Relaxed structures from a DFT study of the aqueous equilibrium [Au(C3H3O4)(OH)(H2O)2]⁺ + C3H2O4²⁻ ⇌ [Au(C3H2O4)2]⁻ + 3 H2O; ligand, in any protonation state: malonate

They can include metastable forms and fragments. Learned potentials proposed many of the starting structures.

A dissolved species (1 Au, 6 C, 4 H and 8 O atoms, charge -1, singlet), relaxed in B3LYP-D4 in a continuum of water:
19
pbc="F F F"
Au 0.06 0.097 0.695
O -3.579 -1.706 0.83
C -2.671 -0.93 0.564
O -1.467 -1.144 1.053
C -2.884 0.265 -0.351
C -2.393 1.599 0.184
O -1.155 1.684 0.625
O -3.105 2.594 0.185
H -3.946 0.345 -0.598
H -2.324 0.064 -1.283
O 1.596 1.354 0.446
C 2.704 0.987 -0.164
O 3.622 1.787 -0.285
C 2.788 -0.42 -0.731
C 2.435 -1.537 0.238
O 1.287 -1.471 0.88
O 3.17 -2.5 0.407
H 3.794 -0.59 -1.126
H 2.07 -0.477 -1.569

A dissolved species (1 Au, 6 C, 6 H and 9 O atoms, charge -1, singlet), relaxed in B3LYP-D4 in a continuum of water:
22
pbc="F F F"
Au -0.321 0.763 -1.315
O -1.645 -0.145 -0.091
C -1.212 -1.11 0.656
O -0.046 -1.524 0.655
C -2.287 -1.709 1.542
C -1.857 -2.759 2.555
O -2.653 -3.22 3.356
O -0.6 -3.167 2.532
H -3.049 -2.17 0.891
H -2.806 -0.902 2.081
O 0.863 1.735 -2.597
C 2.044 2.189 -2.232
O 2.732 2.802 -3.038
C 2.532 1.905 -0.821
C 1.578 2.294 0.301
O 0.344 1.861 0.246
O 1.959 2.971 1.251
H 2.694 0.814 -0.745
H 3.493 2.406 -0.668
O -1.064 -0.321 -2.785
H -0.586 -0.057 -3.589
H -0.112 -2.655 1.816

A dissolved species (1 Au, 6 C, 4 H and 8 O atoms, charge -1, singlet), relaxed in B3LYP-D4 in a continuum of water:
19
pbc="F F F"
Au 0 0 -0.001
O -1.846 3.121 -1.841
C -1.014 2.438 -1.259
O -1.313 1.203 -0.911
C 0.352 2.989 -0.885
C 1.543 2.131 -1.277
O 1.547 0.861 -0.932
O 2.504 2.6 -1.872
H 0.468 3.986 -1.32
H 0.371 3.087 0.216
O 1.313 -1.204 0.91
C 1.014 -2.438 1.259
O 1.846 -3.121 1.841
C -0.352 -2.989 0.886
C -1.543 -2.131 1.277
O -1.546 -0.86 0.932
O -2.504 -2.599 1.872
H -0.371 -3.088 -0.216
H -0.468 -3.986 1.321

A dissolved species (1 Au, 6 C, 6 H and 9 O atoms, charge -1, singlet), relaxed in B3LYP-D4 in a continuum of water:
22
pbc="F F F"
Au 0.094 1.002 -0.478
O 2.072 1.077 -0.119
C 2.93 0.373 -0.821
O 4.131 0.461 -0.593
C 2.393 -0.572 -1.886
C 1.423 0.036 -2.884
O 1.571 -0.101 -4.091
O 0.38 0.701 -2.429
H 1.852 -1.38 -1.359
H 3.232 -1.018 -2.428
O -0.206 1.481 1.448
C -0.699 0.705 2.383
O -0.828 1.138 3.524
C -1.123 -0.724 2.049
C -2.642 -0.853 1.994
O -3.269 -1.462 2.847
O -3.27 -0.278 0.986
H -0.761 -1.373 2.855
H -0.699 -1.064 1.095
O -1.871 1.002 -0.752
H -2.672 0.197 0.306
H -2.039 0.652 -1.644

A dissolved species with 12 outer waters (1 Au, 6 C, 30 H and 21 O atoms, charge -1, singlet), relaxed in B3LYP-D4 in a continuum of water:
58
pbc="F F F"
Au -0.12 1.681 -1.749
O -1.283 0.354 -0.785
C -1.049 -0.912 -0.869
O -0.156 -1.431 -1.554
C -2.014 -1.752 -0.06
C -1.515 -3.12 0.349
O -2.024 -3.725 1.288
O -0.556 -3.672 -0.359
H -2.905 -1.914 -0.696
H -2.355 -1.208 0.828
O 0.913 3.111 -2.673
C 2.095 3.493 -2.26
O 2.696 4.364 -2.888
C 2.715 2.827 -1.047
C 1.835 2.71 0.186
O 0.632 2.221 0.054
O 2.264 3.04 1.292
H 2.969 1.795 -1.35
H 3.641 3.348 -0.785
O -0.904 1.107 -3.457
H -0.806 1.846 -4.11
H -0.216 -2.994 -1.017
O 1.184 2.358 3.761
H 0.848 3.163 4.183
H 1.554 2.659 2.899
O 1.356 4.857 -5.314
H 1.861 4.711 -4.481
H 2.003 4.728 -6.024
O 0.668 -1.396 1.666
H 0.724 -1.965 2.47
H 0.149 -0.605 1.943
O -0.775 3.087 -5.379
H 0.01 3.688 -5.376
H -0.796 2.706 -6.27
O 2.468 -0.6 -2.171
H 1.535 -0.873 -2.05
H 2.893 -1.356 -2.604
O -3.396 -2.298 3.26
H -2.971 -2.825 2.547
H -4.034 -2.9 3.671
O -1.404 -1.527 4.989
H -2.153 -1.805 4.405
H -1.673 -1.784 5.883
O -0.695 0.939 2.287
H -0.427 1.375 1.456
H -0.131 1.391 2.954
O 3.048 -0.486 0.612
H 2.205 -0.819 1.003
H 2.896 -0.514 -0.356
O -3.41 0.029 -3.294
H -3.539 -0.21 -2.365
H -2.509 0.438 -3.32
O 0.716 -2.978 3.947
H -0.031 -2.508 4.389
H 0.335 -3.834 3.645
O -0.393 -5.326 2.896
H -0.956 -5.811 3.518
H -1.018 -4.882 2.282

A dissolved species with 12 outer waters (1 Au, 6 C, 30 H and 21 O atoms, charge -1, singlet), relaxed in B3LYP-D4 in a continuum of water:
58
pbc="F F F"
Au 0.18 0.618 -0.407
O -1 -0.682 0.574
C -0.49 -1.854 0.839
O 0.664 -2.179 0.575
C -1.484 -2.789 1.505
C -0.778 -3.951 2.176
O -0.556 -3.953 3.383
O -0.39 -4.952 1.425
H -2.171 -3.143 0.72
H -2.069 -2.233 2.248
O 1.242 1.962 -1.434
C 2.335 2.511 -0.974
O 2.977 3.272 -1.696
C 2.816 2.17 0.425
C 1.747 2.179 1.501
O 0.725 1.385 1.373
O 1.837 2.9 2.5
H 3.221 1.142 0.378
H 3.628 2.851 0.699
O -0.558 -0.084 -2.097
H 0.098 0.073 -2.826
H -0.573 -4.835 0.42
O -1.72 -2.562 -2.2
H -1.26 -1.692 -2.114
H -2.625 -2.42 -1.837
O 1.207 0.242 -4.154
H 0.796 0.034 -5.007
H 1.563 1.159 -4.256
O 2.729 -1.27 2.401
H 2.543 -1.991 3.042
H 2.08 -1.423 1.691
O 2.104 -3.34 4.21
H 1.205 -3.637 3.96
H 2.666 -4.117 4.068
O -2.675 1.654 -1.914
H -1.955 1.028 -2.175
H -3.167 1.854 -2.724
O -1.058 3.686 2.358
H -0.129 3.485 2.577
H -1.204 4.582 2.698
O -1.495 3.85 -0.469
H -1.372 3.661 0.484
H -1.893 3.052 -0.868
O -4.242 -2.209 -1.109
H -4.931 -2.051 -1.771
H -4.126 -1.341 -0.644
O 2.211 2.807 -4.357
H 2.505 3.041 -3.447
H 3.01 2.862 -4.903
O 3.895 4.774 2.774
H 3.72 5.223 3.614
H 3.172 4.113 2.69
O -0.7 -4.768 -1.106
H -1.067 -3.917 -1.486
H -1.272 -5.472 -1.447
O -3.676 0.137 0.183
H -3.437 0.729 -0.567
H -2.806 -0.173 0.502

A dissolved species with 12 outer waters (1 Au, 6 C, 28 H and 20 O atoms, charge -1, singlet), relaxed in B3LYP-D4 in a continuum of water:
55
pbc="F F F"
Au 0.603 -1.211 -1.185
O 0.278 -0.937 -3.133
C -0.47 0.046 -3.579
O -0.654 0.16 -4.786
C -1.053 1.039 -2.59
C -1.771 0.443 -1.398
O -1.221 -0.538 -0.74
O -2.856 0.89 -1.016
H -1.725 1.724 -3.114
H -0.21 1.628 -2.184
O 0.897 -1.579 0.764
C 2.082 -1.5 1.315
O 2.204 -1.683 2.525
C 3.273 -1.143 0.45
C 3.408 -1.915 -0.849
O 2.375 -2.001 -1.653
O 4.474 -2.428 -1.176
H 3.157 -0.076 0.183
H 4.192 -1.253 1.033
O -3.095 0.064 1.63
H -3.172 0.347 0.691
H -3.929 0.305 2.06
O -2.393 2.094 -5.866
H -1.788 1.437 -5.46
H -2.792 2.552 -5.111
O -0.027 -1.097 4.135
H 0.785 -1.353 3.647
H -0.723 -1.61 3.68
O -0.505 4.094 -0.082
H -1.383 3.964 -0.505
H -0.683 4.088 0.886
O -0.8 3.823 2.682
H -1.652 4.072 3.07
H -0.775 2.835 2.726
O 0.982 1.722 0.298
H 0.499 2.538 0.041
H 0.462 1.388 1.059
O 4.57 -3.658 -3.713
H 5.489 -3.944 -3.821
H 4.545 -3.233 -2.827
O -1.609 -2.289 1.971
H -2.179 -1.497 1.851
H -0.746 -2.027 1.594
O -2.999 3.681 -1.314
H -3.085 2.706 -1.24
H -3.725 4.037 -0.779
O -0.674 1.101 2.512
H -0.382 0.42 3.161
H -1.552 0.779 2.204
O -2.26 -3.738 -0.344
H -2.066 -3.275 0.503
H -2.373 -4.667 -0.095
O 4.709 -1.711 3.803
H 3.833 -1.699 3.36
H 4.511 -1.913 4.729

A dissolved species with 12 outer waters (1 Au, 6 C, 28 H and 20 O atoms, charge -1, singlet), relaxed in B3LYP-D4 in a continuum of water:
55
pbc="F F F"
Au -0.82 -0.738 -0.538
O -1.773 -0.277 -2.233
C -1.848 0.953 -2.681
O -2.457 1.183 -3.722
C -1.142 2.064 -1.927
C -1.393 2.13 -0.436
O -1.289 1.033 0.277
O -1.661 3.192 0.122
H -1.398 3.026 -2.38
H -0.057 1.899 -2.055
O 0.009 -1.239 1.199
C 1.032 -2.053 1.282
O 1.53 -2.282 2.382
C 1.612 -2.647 0.015
C 0.63 -3.219 -0.99
O -0.447 -2.539 -1.305
O 0.841 -4.295 -1.543
H 2.148 -1.829 -0.5
H 2.345 -3.415 0.279
O -1.376 3.839 2.84
H -0.788 4.61 2.862
H -1.513 3.652 1.886
O 1.744 -0.103 -2.5
H 2.497 -0.731 -2.541
H 1.88 0.407 -1.672
O 2.421 0.837 2.41
H 2.502 -0.116 2.57
H 1.499 1.057 2.692
O -0.111 -1.051 4.38
H 0.51 -1.505 3.773
H -0.177 -0.145 4.003
O -0.212 1.351 2.977
H -0.576 1.109 2.105
H -0.541 2.27 3.115
O -3.617 -1.033 -5.023
H -3.213 -0.256 -4.578
H -4.021 -0.672 -5.826
O 3.506 -4.562 -2.366
H 4.063 -4.941 -1.668
H 2.594 -4.596 -2.007
O -2.49 -1.986 3.362
H -3.065 -2.245 4.098
H -1.647 -1.686 3.788
O 3.954 -1.846 -2.693
H 4.6 -1.589 -2.018
H 3.813 -2.813 -2.549
O 2.07 1.512 -0.24
H 2.239 1.216 0.688
H 2.774 2.149 -0.43
O -3.558 0.212 2.009
H -3.169 -0.56 2.481
H -2.829 0.559 1.468
O -1.835 5.631 -1.272
H -1.781 4.783 -0.783
H -2.009 6.296 -0.59
